HSE06 on r²SCAN geometries predicts that GaP (space group F-43m) doped with 7.7×10²⁰ cm⁻³ Sc occupying 3.12% of the Ga sublattice (periodic array of neutral dopants, at the undoped r2SCAN lattice, no spin-orbit coupling) (remark: not checked against measurements) has a mean energy of the second-lowest Sc d level in the conduction band relative to the VBM of 2.89 eV, a lower band edge of the next-to-lowest Sc d level inside the conduction band, above EV of 2.89 eV, an upper band edge of the 2nd-lowest Sc d level in the CB above the VB edge of 2.89 eV, a fractional occupation of the second-lowest Sc d level in the CB of 0.0 % and a Sc weight of the second-lowest Sc d level in the CB of 47 %.

HSE06 on r²SCAN geometries gives InP (space group F-43m) doped with 6.1×10²⁰ cm⁻³ Sc occupying 3.12% of the In sublattice (periodic array of neutral dopants, at the undoped r2SCAN+rVV10 lattice, no spin-orbit coupling) (remark: not checked against measurements) a mean energy of the second-lowest Sc d level in the conduction band relative to the VBM of 2.86 eV, a lower band edge of the next-to-lowest Sc d level inside the conduction band, above EV of 2.86 eV, an upper band edge of the 2nd-lowest Sc d level in the CB above the VB edge of 2.86 eV, a fractional occupation of the second-lowest Sc d level in the CB of 0.0 % and a Sc weight of the second-lowest Sc d level in the CB of 47 %.